Simulation summary

## AlCr3O6 [R3]
GGA-PBE results
calculated least direct gap: 1.74 eV

## Sc5N4 [R-3m]
r²SCAN results
volume: 13 Å³/atom

## Ba2OSe [P4/nmm]
an optimally tuned hybrid (PBE-based) results
tuned share of exact exchange at short range: 38.5 %
spread of the Wannier function that it's tuned on: 2.84 Å²

## MoRu2B [Cmcm]
r²SCAN results
density: 10.66 g/cm³
cohesive energy: 6.32 eV/atom
states at Fermi level: 0.826 per eV per atom